- Cd6S5Se (space group P-3m1): DFT-r2SCAN (remark: doubtful: it includes the strain energy of another functional's geometry) energy of formation -0.7 eV per atom
- Li5CoOF5 (space group Cmmm): PBE+U energy of formation -2.8 eV per atom
- NaLaHf2O6 (space group P4/mmm): DFT-PBE energy of formation -3.3 eV per atom
- ScInN2 (space group P-3m1): WC (remark: doubtful: it includes the strain energy of another functional's geometry) energy of formation -0.9 eV per atom
- CoNi (space group Pm-3m): DFT (LDA) (remark: doubtful: it includes the strain energy of another functional's geometry) energy of formation 0.2 eV per atom
- In6P4AsSb (space group Cm): DFT-r2SCAN (remark: doubtful: it includes the strain energy of another functional's geometry) energy of formation -0.3 eV per atom
- Pt8In2Sb (space group P4/mmm): PET-OMAD-S (machine-learned potential) energy of formation -0.3 eV per atom
- cubic zirconium carbide: DFT-PBE energy of formation -0.9 eV per atom [expt.: formation enthalpy = -197 kJ/mol (cubic)]
- LaYAl2S6 (space group R32): DFT-PBEsol energy of formation -1.5 eV per atom
- K2PbCuCl6 (space group Fm-3m): DFT-r2SCAN energy of formation -1.5 eV per atom
- WSeTe (space group P-6m2): PBE+D3(BJ) energy of formation -0.3 eV per atom
- cubic ZrO2 (space group Fm-3m): DFT-PBEsol energy of formation -3.5 eV per atom [expt.: ZrO2 (monoclinic, P21/c): formation enthalpy = -258.5 kcal/mol (298 K)]
- GaAlNP (space group Pmc21): DFT-r2SCAN (remark: doubtful: it includes the strain energy of another functional's geometry) energy of formation -0.7 eV per atom
- AgPtCu6 (space group P-6m2): LAK (remark: doubtful: it includes the strain energy of another functional's geometry) energy of formation 0.0 eV per atom
- LiSrLaHf3O9 (space group P3m1): SevenNet-0 (machine-learned potential) energy of formation -3.3 eV per atom
- Ca2MnZnO6 (space group P4/mmm): DFT-PBEsol energy of formation -1.9 eV per atom
- MoReTe4 (space group P-6m2): PET-OMat-S (machine-learned potential) (remark: doubtful: it includes the strain energy of another functional's geometry) energy of formation 0.0 eV per atom
- As2Te3, sheet: DFT-PBE energy of formation 0.0 eV per atom
- InSe, sheet: PET-OMat-S (machine-learned potential) energy of formation -0.5 eV per atom
- NbW2ReS8 (space group Pmm2): DFT (LDA) (remark: doubtful: it includes the strain energy of another functional's geometry) energy of formation -1.1 eV per atom
- Pb2ZrHfO6 (space group I4mm): PW91 (remark: doubtful: it includes the strain energy of another functional's geometry) energy of formation -2.6 eV per atom
- CsKCa2Sb2 (space group Pmmm): DFT-PBEsol energy of formation -0.6 eV per atom
- Fe3CoS2Se2 (space group Pm): DFT (LDA) (remark: doubtful: it includes the strain energy of another functional's geometry) energy of formation -0.4 eV per atom
- Sb4S3Te3 (space group C2/m): optB86b-vdW energy of formation -0.2 eV per atom
- SnWO5 (space group Pmn21): SCAN (remark: doubtful: it includes the strain energy of another functional's geometry) energy of formation -1.9 eV per atom
- GeSiN2O (space group Cc): revPBE (remark: doubtful: it includes the strain energy of another functional's geometry) energy of formation -0.8 eV per atom
- MoSiC2 (space group P63mc): AM05+SOC (remark: doubtful: it includes the strain energy of another functional's geometry) energy of formation 0.3 eV per atom
- Pb3ZrTi2O9 (space group Pm): SCAN (remark: doubtful: it includes the strain energy of another functional's geometry) energy of formation -2.7 eV per atom
- ScGaAl2N4 (space group Pm): DFT-r2SCAN energy of formation -1.4 eV per atom
- wurtzite zinc selenide: DFT-PBEsol energy of formation -0.6 eV per atom [expt.: ZnSe (F-43m): formation enthalpy = -38 kcal/mol (298 K)]
- Sr2HfTiO6 (space group Amm2): MACE-MPA-0+D3(BJ) (machine-learned potential) energy of formation -3.5 eV per atom
- CdV2O6 (space group C2/m): BLYP energy of formation -2.3 eV per atom